{"compound": "interstitial H close to the interface of HfO2 on the In-terminated (001) surface of InP", "system": "0.5 Å into the amorphous HfO2 from interface 2, the lower cation-terminated (001) face of InP against HfO2, bonded to 1 H at charge +1, bonded to 1 Hf + 1 In at charge -1", "method": "HSE06", "remark": "one site in one model; one charge is only metastable; the defect moves or rebonds away from this site; this method missed its lab check", "+1/-1 trap level above the InP valence band edge [eV]": 1.77, "trap level (+1/-1) below E_C of InP [eV]": -0.45, "E(+1/-1) − E_V, with E_V of amorphous HfO2 [eV]": 3.32, "CTL (+1/-1) depth below the a-HfO2 CBM [eV]": 2.23}
{"compound": "V_P-H complex near the interface of Al2O3 on In-terminated InP(001)", "system": "2.0 Å inside InP from interface 1, the cation-terminated top InP (001) surface capped by Al2O3", "method": "TASK", "remark": "one site in one model; a metastable level in HSE06; the passivant doesn't stay bonded at the defect; includes a wider rearrangement of the stack; its depth differs with its charge; the same calculation in HSE06 missed its lab check", "+2/+1 trap level above the InP valence band edge [eV]": 0.98}